Calculated properties

crystal	space group	case	measured	functional	heat of formation [eV/atom]
Zr3Zn	Pm-3m	-	-	r2SCAN	-0.13
Rb2SiAs2	Ibam	-	-	r2SCAN+rVV10	-0.58
Ga2Ba2CsF11	I4/mmm, No. 139	-	-	r2SCAN	-3.48
digenite (Cu9S5)	-	-	-	r2SCAN	-0.17
NiAs-type titanium monoantimonide	-	no spin	TiSb (P63/mmc): formation enthalpy -140.6 kJ/mol (combustion calorimetry)	r2SCAN	-0.57
GaNi2O4	Fd-3m, No. 227	-	-	r2SCAN	-1.48
GaZn3Sr4H4	Pm, No. 6	-	-	r2SCAN	-0.35
CuCo6La12	Im-3, No. 204	-	-	r2SCAN	0.02